DFT-PBE predicts that a sheet of NbSeTe (space group P63mc) (3 layers) has a density of states within about 0.2 eV of the Fermi energy of 1.014 states/eV per atom.
revPBE predicts that the Pd$_{2}$Zn (0 1 0) surface (space group Pnma, #62) (8.4 Å film) (remark: doubtful) has a density of states within about 0.2 eV of the Fermi energy of 0.324 states/eV per atom.